First-principles data

Within PBE+D3(BJ), Hf3TaSSe7 (Cm) is found to have a density of states within about 0.4 eV of the Fermi energy of 0.289 states/eV per atom.
Au3MgZn2 (P-3m1) was studied in DFT-LDA, where its density of states within about 0.4 eV of the Fermi energy equals 0.237 states/eV per atom.
Ti5NiBSi2 (Amm2) was studied in GGA-PBE, where its density of states within about 0.4 eV of the Fermi energy equals 0.918 states/eV per atom.
A neutral H interstitial in ScZn12 (C2/m) (26-atom cell) was studied in r²SCAN, where its density of states within about 0.4 eV of the Fermi energy equals 0.203 states/eV per atom.
Within GGA-PBE, Mo3CrN4 (P-6m2) (remark: doubtful) is found to have a density of states within about 0.4 eV of the Fermi energy of 0.551 states/eV per atom.
Within GGA-PBE, Al substituting for Si in Nb4CoSi (P4/mcc) (1 in 4) is found to have a density of states within about 0.4 eV of the Fermi energy of 0.907 states/eV per atom.
Within DFT-LDA, the V_Cr (q = 0) defect (7-fold site) in dichromium tritelluride (R-3) (30 atoms per supercell) is found to have a density of states within about 0.4 eV of the Fermi energy of 0.579 states/eV per atom, a spin polarization P close to the Fermi level of -2.71 %, a total magnetization of the cell of 1.149 Bohr magnetons and a largest local magnetic moment (spin contribution) of 2.515 Bohr magnetons.
The Mg_Ti defect (site 2 of 2) in HfTi2TaSi8 (Pm) (substituted fraction x = 1/4) was studied in GGA-PBEsol, where its density of states within about 0.4 eV of the Fermi energy equals 0.313 states/eV per atom.